formula; theory; theoretical minimum direct band gap [eV]; theoretical Eg^SOC [eV]; theoretical lowest direct bandgap including spin-orbit interaction [eV]
α-mercury(II) chromate; HSE06 hybrid DFT; 3.00; 2.94; 2.94